First-principles data

Within HSE06 ΔSCF on r2SCAN+rVV10 geometries, a C atom (in C2H6N; bonded to 3 H and N; one of 2 alike) of the adsorbed product of the step Hf(NMe2)4 → Hf(NMe2)3* + NMe2* on pristine (-111) facet of m-ZrO2 (coverage 0.75 × 10¹⁴ cm⁻²) (remark: not checked against measurements; the product may have lower forms) is found to have a core-level C 1s binding-energy shift (relative to C bonded to 3 H and N in gaseous Hf(NMe2)4, a mean over 8 such atoms) of -1.17 eV. Within DFT-PBEsol, diffusion of the interstitial C along the Σ7 (321)[-111] symmetric tilt grain boundary in CsCl-type NiAl (remark: not checked against measurements) is found to have a segregation energy from the same defect in bulk NiAl (negative if bound) of -1.76 eV. Within r2SCAN-D4/SMD//B3LYP-D4, Si–Si bond scission by HF2⁻ in water for the silicon model cluster SiF3–SiH2SiH3 (3 extra explicit H2O, [etchant] = 1 M, associative alternative to the lowest pathway found) (remark: this method missed its lab check; rough, as a constrained structure stands in for a saddle) is found to have a Gibbs energy barrier at 25 °C (largest rise from the reactants or any minimum reached first) of 49.5 kJ/mol. the Al impurity in a Σ7 [-111](321) symmetric tilt boundary of FCC Ir (solute concentration per unit boundary area: 1.21 nm⁻²) was studied in DFT-PBEsol (remark: the same calculation in r2SCAN missed its lab check), where its segregation energy from its most stable site in bulk Ir (negative if bound) (most stable site) equals -0.18 eV. An O atom (bonded to 4 Zn at 1.92 to 2.11 Å) (the higher in coupling of 2 such) in amorphous In-Zn oxide (In:Zn = 1:5) (defect-free, quenched sample 6) was studied in r2SCAN with semicore states (remark: such values missed their lab check; a learned potential made the glass; the sign means little, as η is near 1), where its quadrupole coupling C_Q of ¹⁷O equals 2.38 MHz. Within rev-vdW-DF2, the band of the symmetric C-H stretch of CH3 bonded to Zn (one mode per cell) at the reacting site after the step Zn(CH3)2(g) + H* → ZnCH3* + CH4(g) (at a surface P atom; with one H on each dimer) on H-covered In0.5Ga0.5P(001)-2×2 (1.3 nm² cell) (remark: not checked against measurements; the product may have lower forms) is found to have an infrared intensity (per cell, field normal to the surface) of 8.2 km/mol. Within DFT-r2SCAN, an O atom (bonded to 3 In and 1 Ga; 3.20 Å from the defect) at an O vacancy (charge 0; the missing O was bonded to 2 In and 1 Ga; nearest metals In at 1.9 Å, In at 2.1 Å, Ga at 2.2 Å, In at 3.6 Å and In at 3.6 Å) in non-crystalline In-Ga oxide of metal composition In:Ga = 2:1 (remark: not checked against measurements; a learned potential made the glass; it may ionize in a larger cell; with the core hole its sign may differ) is found to have an initial-state O 1s binding-energy shift (relative to its element's mean in the defect-free film) of 0.72 eV and an initial-state O 1s binding-energy shift (relative to the same atom without the defect) of 0.13 eV. gaseous RhCp(py) (name: (cyclopentadienyl)(pyridine)rhodium) was studied in binary-encounter-Bethe (BEB) theory on G0W0 levels//ωB97X-D3(BJ) (remark: not checked against measurements), where its electron-impact ionization rate coefficient (Maxwellian electrons, kT = 2 eV) equals 1.8e-15 m³/s, its electron-impact ionization rate coefficient (Maxwellian electrons, kT = 3 eV) equals 1.1e-14 m³/s, its electron-impact ionization rate coefficient (Maxwellian electrons, kT = 5 eV) equals 5.7e-14 m³/s and its electron-impact ionization rate coefficient (Maxwellian electrons, kT = 10 eV) equals 2.5e-13 m³/s.